Calculated properties

* single C atom inserted into amorphous WN, averaged over supercells, rate-determining saddle of the easiest path percolating through the periodic cell: r2SCAN (remark: a learned potential made the glass) shortest C–host distance 1.70 Å, coordination number of C 4.7